SrNi2Ge2(101) surface (I4/mmm), 15.3 Å film; vdW-DF2 (remark: doubtful: it includes the strain energy of another functional's geometry); surface energy 0.70 J/m2
Cs4BeP2(11-20) surface (R-3m), 9.0 Å film; DFT-PBEsol; surface energy 0.27 J/m2
Ti2Bi(100) surface (I4/mmm), 10.2 Å film; PET-MAD-S 1.6 (machine-learned potential); surface energy 1.37 J/m2
K2HgSnSe4(001) surface (I-42m), 10.4 Å film; PET-MAD-S 1.6+D3(BJ) (machine-learned potential); surface energy 0.76 J/m2
AcTlSe2 (R-3m), (11-20) surface, 13.5 Å film; DFT (r2SCAN); surface energy 0.60 J/m2
Sc6Sn2N (Fm-3m), (111) surface, 20.5 Å film; DFT (LDA) (remark: doubtful: it includes the strain energy of another functional's geometry); surface energy 1.35 J/m2
Fe5As(010) surface (Cmmm), 5.9 Å film; PET-OMat-S (machine-learned potential); surface energy 2.75 J/m2
WRh2(001) surface (I41/amd), 22.9 Å film; SG4 (remark: doubtful: it includes the strain energy of another functional's geometry); surface energy 3.56 J/m2
SrScAs (P4/nmm), (100) surface, 19.1 Å film; r2SCAN+D3(BJ)-ATM; surface energy 0.96 J/m2
Mg4In5Ga(100) surface (P-1), 10.2 Å film; DFT (LDA) (remark: doubtful: it includes the strain energy of another functional's geometry); surface energy 0.72 J/m2
LaCuS2 (P3m1), (11-20) surface, 12.1 Å film; PBEsol+D3(BJ) (remark: doubtful: it includes the strain energy of another functional's geometry); surface energy 0.87 J/m2
BaMnP2S8 (P-3), (10-10) surface, 10.0 Å film; hybrid DFT (HSE06) (remark: doubtful: it includes the strain energy of another functional's geometry); surface energy 0.28 J/m2
Ti2Nb3N5 (C2/m), (010) surface, 8.6 Å film; DFT (r2SCAN); surface energy 1.30 J/m2
nickel monosilicide (NiSi) (Pmmn), (001) slab, 9.4 Å film; DFT (r2SCAN); surface energy 2.02 J/m2
AlSiCN (P3m1), (11-20) surface, 9.3 Å film; HSEsol (remark: doubtful: it includes the strain energy of another functional's geometry); surface energy 2.77 J/m2
FePt2(001) surface (I4/mmm), 11.3 Å film; MS1 (remark: doubtful: it includes the strain energy of another functional's geometry); surface energy 1.74 J/m2
Sc4Au3In (R-3m), (11-20) surface, 4.8 Å film; r2SCAN+SOC (remark: doubtful: it includes the strain energy of another functional's geometry); surface energy 1.14 J/m2
HgP2(001) surface (P43212), 9.8 Å film; DFT-PBEsol; surface energy 0.41 J/m2
L10 FeNi(110) surface, 7.0 Å film; DFT (r2SCAN) (remark: doubtful: it includes the strain energy of another functional's geometry); surface energy 2.56 J/m2
AuAsO3(100) surface (C2/m), 7.3 Å film; DFT-PBEsol; surface energy 0.64 J/m2
CdHgZnSe3(010) surface (Cm), 4.2 Å film; r2SCAN+SOC (remark: doubtful: it includes the strain energy of another functional's geometry); surface energy 0.25 J/m2
MgRu2Sn2(100) surface (P4/mbm), 11.2 Å film; DFT-PBEsol; surface energy 1.92 J/m2
calcium peroxide (CaO2) (C2/c), (010) slab, 8.9 Å film; DFT-PBEsol; surface energy 1.36 J/m2
B1 strontium sulphide(001) surface, 9.0 Å film; DFT-PBEsol; surface energy 0.44 J/m2
Ta5Ru (C2/m), (100) surface, 4.8 Å film; DFT-PBEsol; surface energy 3.33 J/m2
FeBi2F8(001) surface (C2/m), 8.8 Å film; HISS (remark: doubtful: it includes the strain energy of another functional's geometry); surface energy 0.26 J/m2
Sc2SnN (R-3m), (11-20) surface, 8.2 Å film; hybrid DFT (HSE06) (remark: doubtful: it includes the strain energy of another functional's geometry); surface energy 1.49 J/m2
Co3PdNi2 (P3m1), (11-20) surface, 3.8 Å film; r2SCAN+rVV10 (remark: doubtful: it includes the strain energy of another functional's geometry); surface energy 2.46 J/m2
MgTiIrAl(110) surface (F-43m), 13.1 Å film; PET-OMAD-S (machine-learned potential); surface energy 1.56 J/m2
vanadium sesquisulfide (V2S3) (R-3c), (11-20) slab, 11.2 Å film; MACE-MPA-0 (machine-learned potential); surface energy 0.72 J/m2
La3NiIn3Ge2(10-10) surface (P-62m), 6.5 Å film; MACE-MPA-0 (machine-learned potential); surface energy 0.81 J/m2
Nb4O5(001) surface (P42/nmc), 7.2 Å film; DFT-PBEsol; surface energy 2.14 J/m2